DFT results

r2SCAN with the coupling to phonons run on rhombohedral La4P3Br in R-3m, rhombohedral finished: electronic specific heat coefficient γ calculated with r2SCAN = 12.40 mJ/(mol K²)
r2SCAN with the coupling to phonons run on cubic HoPt3 in Pm-3m, cubic finished: electronic specific heat coefficient γ calculated with r2SCAN = 9.03 mJ/(mol K²)